Formula & Space group & Case & Theory & Remark & Result \\
\hline
CaIn4O9Sr2 & R32 & - & DFT (r2SCAN) & doubtful & direction-averaged hole mass mh (harmonic mean) 1.548 m₀ \\
Pb2ZrSnO6 & R3 & - & DFT (r2SCAN) & - & direction-averaged hole mass mh (harmonic mean) 1.113 m₀; G_Hill 67.11 GPa; VRH-averaged elastic modulus E 169.7 GPa; enthalpy of mixing ΔH_mix from the R3c end members PbSnO3 and PbZrO3 -16.10 meV per atom; Poisson's ratio (Hill) 0.264; longitudinal sound speed in the polycrystalline material 4.965 km/s \\
Mg12S10SeTe & C2 & - & hybrid DFT (HSE06) & doubtful & direction-averaged hole mass mh (harmonic mean) 0.932 m₀ \\
diphosphorus trisulfide & Pnma & - & r2SCAN+D3(BJ) & - & direction-averaged hole mass mh (harmonic mean) 0.625 m₀ \\
In6Ga3BP4As6 & C2 & - & DFT (r2SCAN) & - & direction-averaged hole mass mh (harmonic mean) 0.124 m₀; enthalpy of mixing ΔH_mix from the Imm2 end members In3Ga2P2As3 and In3B2P2As3 -1.871 meV per atom \\
GeS4Se4Sn3 & P1 & - & r2SCAN+D3(BJ) & - & direction-averaged hole mass mh (harmonic mean) 0.590 m₀; enthalpy of mixing ΔH_mix from the Pc end members GeSeS and SnSeS 0.441 meV per atom \\
KLi2RbTe2 & P4mm & - & r2SCAN+D3(BJ) & doubtful & direction-averaged hole mass mh (harmonic mean) 0.833 m₀ \\
OsSbTa & F-43m & - & DFT (r2SCAN) & - & direction-averaged hole mass mh (harmonic mean) 0.539 m₀ \\
Ga2MgN4Sn & Pmm2 & - & DFT (PBEsol) & doubtful & direction-averaged hole mass mh (harmonic mean) 1.208 m₀ \\
BiSbTe3 & Pmn2_1 & atomically thin sheet, number of layers: 2 & r2SCAN+D4 & - & direction-averaged hole mass mh (harmonic mean) 0.570 m₀ \\
Cl8FH3La4 & Imm2 & - & DFT (r2SCAN) & doubtful & direction-averaged hole mass mh (harmonic mean) 4.494 m₀ \\
Ba2CdO2S2Zn & P3m1 & - & DFT (PBEsol) & doubtful & direction-averaged hole mass mh (harmonic mean) 0.566 m₀ \\
P2Sr2Zn & Ibam & - & DFT (r2SCAN) & - & direction-averaged hole mass mh (harmonic mean) 0.460 m₀ \\
Be3HgZn2Te6 & Cm & - & hybrid DFT (HSE06) & - & direction-averaged hole mass mh (harmonic mean) 0.439 m₀ \\
Cl2CsFHg & P2_1/m & - & hybrid DFT (HSE06) & doubtful & direction-averaged hole mass mh (harmonic mean) 3.638 m₀ \\
GeN8Sn5 & R-3m & - & DFT (r2SCAN) & - & direction-averaged hole mass mh (harmonic mean) 0.807 m₀; G_Hill 111.0 GPa; VRH-averaged elastic modulus E 279.2 GPa; enthalpy of mixing ΔH_mix from the Fd-3m end members Ge3N4 and Sn3N4 37.98 meV per atom; Poisson's ratio (Hill) 0.258; Vickers hardness (empirical model) 16.76 GPa \\
scandium oxychloride & Pmmn & atomically thin sheet, number of layers: 3 & r2SCAN+D3(BJ) & doubtful: two programs disagree under rVV10 & direction-averaged hole mass mh (harmonic mean) 0.782 m₀ \\
As2Fr2Ge & Ibam & - & DFT (PBEsol) & - & direction-averaged hole mass mh (harmonic mean) 0.821 m₀; G_Hill 6.82 GPa; VRH-averaged elastic modulus E 18.04 GPa; Poisson's ratio (Hill) 0.323; longitudinal sound speed in the polycrystalline material 2.092 km/s \\
AlNbO7Sc2 & Cm & - & DFT (r2SCAN) & doubtful & direction-averaged hole mass mh (harmonic mean) 3.513 m₀ \\
C2GaO2ScY2 & P2/m & - & DFT (r2SCAN) & - & direction-averaged hole mass mh (harmonic mean) 0.637 m₀; enthalpy of mixing ΔH_mix from the R-3m end members YScCO and YGaCO 38.18 meV per atom \\
K2Po & Fm-3m & - & r2SCAN+D4 & doubtful & direction-averaged hole mass mh (harmonic mean) 2.279 m₀ \\
BrClO2Sc2 & Pmm2 & - & HSE06+D3 & doubtful & direction-averaged hole mass mh (harmonic mean) 1.590 m₀ \\
Cd4Mg2S4SeTe & Cm & - & DFT (r2SCAN) & - & direction-averaged hole mass mh (harmonic mean) 0.521 m₀; enthalpy of mixing ΔH_mix from the Cm end members Mg2Cd4Se5Te and Mg2Cd4S5Te 1.419 meV per atom \\
GeO2SnSr6 & Imm2 & - & hybrid DFT (HSE06) & - & direction-averaged hole mass mh (harmonic mean) 0.108 m₀; enthalpy of mixing ΔH_mix from the Imma end members Sr3GeO and Sr3SnO 4.463 meV per atom \\
AgS2Sc5Se6 & R3m & - & DFT (PBEsol) & - & direction-averaged hole mass mh (harmonic mean) 0.924 m₀; enthalpy of mixing ΔH_mix from the F-43m end members Sc5AgS8 and Sc5AgSe8 1.862 meV per atom \\
K2Li3AgV2O8 & P-4 & - & TASK & doubtful & direction-averaged hole mass mh (harmonic mean) 5.475 m₀ \\
Cs2CuAgO2 & Fmmm & - & DFT (PBEsol) & doubtful & direction-averaged hole mass mh (harmonic mean) 3.023 m₀ \\
Be2MgTe3 & Cc & - & DFT (r2SCAN) & - & direction-averaged hole mass mh (harmonic mean) 0.348 m₀ \\
aluminum chloride & R-3 & atomically thin sheet, number of layers: 2 & HSE06+D3 & doubtful & direction-averaged hole mass mh (harmonic mean) 1.972 m₀ \\
PtSeSn & Pca2_1 & - & DFT (r2SCAN) & - & direction-averaged hole mass mh (harmonic mean) 0.316 m₀ \\
Bi4GeO10Si & Cm & - & mTASK & - & direction-averaged hole mass mh (harmonic mean) 1.453 m₀ \\
MgLu2TiO6 & P21/c & - & DFT (PBEsol) & - & direction-averaged hole mass mh (harmonic mean) 1.294 m₀; G_Hill 93.49 GPa; VRH-averaged elastic modulus E 238.5 GPa; Poisson's ratio (Hill) 0.276; longitudinal sound speed in the polycrystalline material 6.170 km/s \\